Calculated properties

| crystal | space group | case | functional | remark | result |
|---|---|---|---|---|---|
| first TS in the aqueous-phase, NH3-promoted hydrolysis of the Ge-Si bond of SiGe modeled as the cluster GeH(SiH3)2-SiH3 | - | 3 further explicit waters, etchant at 1 mol/L, direct path with no adduct; at this point: Ge-O forms, Ge-Si breaks and H transfer | B3LYP-D4/C-PCM | - | Ge–Si(leaving group) distance 2.869 angstrom; abs(ν_imag) 54 cm-1; d(Ge–O) of the forming bond 1.929 angstrom; angle of the bond being formed to the leaving-group bond 81 ° |
| bare Ru(0001) | - | gain peak (mostly the antisymmetric C-H stretch of CH3 bonded to C; the lower in wavenumber of 2 such) in the infrared difference spectrum (after less before, reacting groups only, field normal to the surface, 20 cm-1 line width) of the step SiH3(NiPr2) → SiH3* + NiPr2*, 1.0 nm² cell | r²SCAN+rVV10 | not checked against measurements; the product may have lower forms | height-matched single-line IR intensity gained per simulation cell 6.5 km/mol |
| Nb_n (n = 3) on bare rutile-phase TiO2(110) | - | lowest form found, unreacted with the surface | r²SCAN+rVV10 | this method missed its lab check; rests on an intact structure that is metastable against reacting with the surface; depends on the slab's thickness | per-atom dissociation energy of the supported cluster into isolated adatoms 0.40 eV; dissociation energy for loss of one atom as an isolated adatom 0.47 eV; formation energy per metal atom (reference: bulk metal) 1.63 eV; per-atom atomisation energy of the adsorbed cluster into gas-phase atoms, leaving the clean slab 5.13 eV |
| amorphous In-Ga-Zn oxide (In:Ga:Zn = 1:3:6) | - | Zn atom (bonded to 3 O; to 4 O without the defect; 3.86 Å from the defect) at an O vacancy holding one H (charge +1; as H on metal; the missing O was bonded to 1 Ga and 3 Zn; nearest metals Zn at 1.7 Å, Zn at 2.1 Å, Ga at 2.7 Å, Zn at 2.7 Å and Ga at 3.5 Å) | LAK on r²SCAN geometries | such values missed their lab check; a learned potential made the glass | ⁶⁷Zn C_Q 49.6 MHz |
| the gas-phase oxidative addition Mo(C6H6)(CO)2 + CH3OH → MoH(C6H6)(CH3O)(CO)2 | - | - | ωB97X-D3(BJ) | the path may end in a higher isomer of the product | q_Hirshfeld(Mo) in the product 0.37 e |
| Mo(110) + 0.5 ML O (3-fold hollow, 2×1) | - | one impact of a neutral 15 eV Ar atom, incident along the normal, on a line that passes 0.97 Å from Mo 0.1 Å below the top and 1.70 Å from Mo at the top, slab at 0 K, depths below the host's highest atom, negative above it | r²SCAN molecular dynamics | one trajectory, not a mean | projectile KE after 52.7 fs 2.80 eV; projectile KE after 67.5 fs 4.52 eV; projectile KE after 81 fs 5.07 eV; projectile KE after 94.1 fs 5.21 eV; projectile KE after 107 fs 5.23 eV; projectile KE after 119.9 fs 5.22 eV |
| CuAl2 | I4/mcm | Co migration by the vacancy mechanism, starting from Co on Al's site and a vacancy of Al, whose lowest pair has Co moved to Cu's site | r²SCAN | - | QTAIM charge of Co in the ground-state configuration -2.76 e; Co magnetic moment in the lowest-energy configuration 0 Bohr magnetons; ΔV_rel (ground state) -10.3 Å³; shortest Co-Cu distance in the lowest-energy state 2.38 angstrom; shortest Co-Al distance in the lowest-energy state 2.39 angstrom |
| NH/TiN(111) (1 ML, bulk-continuation N sites) | - | surface N atom (bonded to 3 Ti, and to Si of the adsorbate; 0.1 Å above the adsorbate-free surface's top heavy atom) beside the adsorbed product of the step N-H* + SiH2(NEt2)2 → N-SiH2(NEt2)* + HNEt2, coverage 1.08 per nm² | RPBE ΔSCF on r²SCAN+rVV10 geometries | its lab check passed, but had no case like this; an idealized termination; the product may have lower forms | N 1s binding energy (referenced to the Fermi level, calibrated to one measured line) 396.39 eV; nitrogen 1s core-electron binding energy shift (ΔCEBE) from the same level in the substrate -0.82 eV |
| alpha-gallium nitride | - | P_N–N_i complex, charge +1, C1 symmetry, local vibrational mode: the highest of 6 found about its light atoms | HSE06 at r²SCAN's lattice | - | harmonic frequency 810 cm-1 |
| Si(100)-(2×1), with one H on each dimer atom | - | etch step (*Si)2(*SiH)SiF + HF(g) + H2O(g) → (*Si)(*SiH)SiF2 + *SiH + H2O(g) (HF breaking the Si-Si back bond, with H2O as the proton's relay; doped with P; P in place of a subsurface Si, two bonds from the site), 1.18 nm² cell | r²SCAN+rVV10 | - | lower bound for the imaginary wavenumber at the transition state 685 cm-1 |
| Ga on Si's site near the interface of Si3N4 on the polar faces of GaN | - | 0.8 Å into the amorphous Si3N4 from interface 2, the N face, (000-1), of GaN against Si3N4, at a site bonded to 4 N | HSE06 | one site in one model | total spin magnetic moment (q = -1) 0.00 Bohr magnetons; shortest interatomic distance from the Ga atom to a bonded neighbour, N, charge state -1 1.839 angstrom; q_IAO(Ga), charge state -1 0.82 e |
| beta-gallium oxide | No. 12 | Ca_Ga–V_O complex, charge +2, spin 1/2, on the Ga site with 4 O at a mean 1.84 Å and the O site with 3 Ga at a mean 1.91 Å, about C1 symmetry, nucleus: O with 3 Ga at 1.86 to 1.90 Å, 2.89 Å from the atom with the most spin | DD-PBE0 on HSE06 geometries | - | ¹⁷O isotropic hyperfine coupling constant -3.67 MHz; anisotropic ¹⁷O hyperfine coupling constant b (A∥ = a + 2b) -4.98 MHz; nuclear quadrupole coupling constant of ¹⁷O 5.88 MHz; N↑ − N↓ in the atom's Voronoi cell 0.025 electrons |
| substitutionally Al-doped w-CdSe (P6₃mc), Al_Cd at 1.39% site fraction of the Cd sublattice, 2.4×10²⁰ cm⁻³ | - | periodic array of neutral dopants, at the undoped r2SCAN+rVV10 lattice, no spin-orbit coupling | TASK on r²SCAN geometries | the same calculation in HSE06 missed its lab check | computed ΔE_g (undoped host, same electron density, jellium background) -0.020 eV; optical band gap widening (undoped host, same electron concentration, jellium background) 0.759 eV; m*_e,opt of the undoped host at matched carrier density with jellium compensation 0.274 m0; Drude plasma frequency of the pristine host with the same electron concentration and a uniform compensating background 1.11 eV |
| TaCl5 adsorbed on the C2H5-precovered Al-terminated Al3Ta(110) surface (5.0 C2H5/nm²) | - | 1.4 nm² cell | RPBE//rev-vdW-DF2 | the same calculation in rev-vdW-DF2 missed its lab check on clean surfaces | adsorption energy, with more negative values meaning stronger binding 0.30 eV |
| monoclinic hafnium oxide | No. 14 | Nb_Hf–Sr_Hf complex, charge -2, spin 1/2, about C1 symmetry, nucleus: Hf with 7 O at 2.04 to 2.25 Å, 3.55 Å from the atom with the most spin | HSE06 | hardly checked against measurements for such a metal; the isotropic part lacks core polarization | ¹⁷⁷Hf principal hyperfine coupling constant (smallest in magnitude) 5.77 MHz; principal component of A(¹⁷⁷Hf) with the second-largest magnitude 6.19 MHz; largest-magnitude principal value of the ¹⁷⁷Hf hyperfine tensor 6.80 MHz |
| bare Co(0001) | - | surface Co atom (bonded to H and 9 Co, and to Si of the adsorbate; 0.1 Å above the adsorbate-free surface's top heavy atom; one of 4 alike) beside intact adsorbed Si2H6, coverage 1.19 per nm² | r²SCAN+rVV10 | partly dissociated, with a bond stretched by over 18%; at best metastable, as a reacted form is lower | bond distance R(Co–H) 1.60 angstrom; min. Co-Co bond distance 2.39 angstrom; longest Co–Co bond length 2.60 angstrom; bond length between surface Co and adsorbate Si 2.24 angstrom |